Calculated properties

ZrF2 adsorbed on Si-terminated ZrSi2(021) (axes c < a < b)
functional: rev-vdW-DF2
shortest Zr-Si distance (adsorbate Zr, surface Si): 2.60 Å
minimum Zr(ads)-Zr(surf) bond distance: 3.22 Å
shortest F-Zr distance (adsorbate F, surface Zr): 2.30 Å
longest Zr-F bond length in the adsorbate: 2.03 Å